DFT results

Crystal & Space group & System & Functional & Result \\
\hline
MnNi2Al3 intermetallic & P-3m1, no. 164 & neutral vacancy on the Mn sublattice (V_Mn) & DFT (r2SCAN) & total magnetic moment change ΔM upon vacancy formation 4.23 μB \\
Co2NiSn3 intermetallic & Cmmm, no. 65 & (001) surface, slab: large & DFT (r2SCAN) & r²SCAN ΔE_ads(H) -0.83 eV; r²SCAN ΔE_ads(Cl) -1.42 eV; r²SCAN adsorption energy difference ΔE_H* − ΔE_Cl* 0.59 eV \\
Sr3SnSe3S & R3m & - & DFT (r2SCAN) & clamped-ion permittivity ε∞ computed with the r2SCAN functional 7.55 \\
iron cobalt boride FeCo2B & Pnma, no. 62 & - & DFT (r2SCAN) & ρ_calc 8.05 g/cc; ΔE vs. competing phases 74 meV per atom; atomisation energy per atom 5.26 eV per atom; electronic density of states at the Fermi level N(EF) 0.59 per eV per atom \\
RbNaLiTlF6 & P21/c & - & hybrid DFT (HSE06) & theoretical energy gap 5.36 eV \\
Mo3IrZn intermetallic & Cmmm, no. 65 & - & DFT (r2SCAN) & E_f -0.05 eV per atom \\
zinc hafnium sulfide ZnHf4S8 & F-43m, no. 216 & - & hybrid DFT (HSE06) & theoretical energy gap 0.00 eV \\
scandium hafnium germanide Sc2HfGe3 & Cmcm, no. 63 & (103) surface & DFT (r2SCAN) & specific surface energy 1.16 J/m^2 \\
manganese iron silicide Mn2Fe7Si3 & P-1, no. 2 & - & DFT (r2SCAN) & incompressibility 123 GPa \\
niobium oxide Nb8O & Fmmm, no. 69 & (011) surface & DFT (r2SCAN) & electron work function 3.71 eV \\
ScPdAs & F-43m & - & DFT (r2SCAN) & G-modulus 43 GPa; modulus of elasticity 114 GPa \\
zirconium arsenide ZrAs3 & Pnma, no. 62 & (001) surface & r2SCAN+D4 & electron work function 5.12 eV \\
NaIn3P2Te2 & P-4m2 & face: (0 0 1) & r2SCAN, with faces that a learned potential relaxed and DFT didn't & nanoparticle formation energy ΔEf at a size of 5 nm, using slab models relaxed only with a machine-learned interatomic potential -0.408 eV per atom \\
iron nickel nitride FeNi4N & Cmmm, no. 65 & - & DFT (r2SCAN) & incompressibility 199 GPa \\
CaSi2Se5 & Cmce & (001) surface & DFT (r2SCAN) & specific surface energy 0.12 J/m^2 \\
MgSeSiSr4Te2 & P63/mmc, no. 194 & - & r2SCAN+rVV10 & ρ_calc 4.24 g/cc; atomisation energy per atom 4.02 eV per atom \\